Simulation summary

1. Al₂PAs(112̄0) slab in R3m, 9.9 Å thick: PBE0@PBE calculated energy gap 2.13 eV
2. intermetallic Pd₂Ni₃(001) slab in Immm, 6.6 Å thick: GGA-PBEsol calculated energy gap 0.00 eV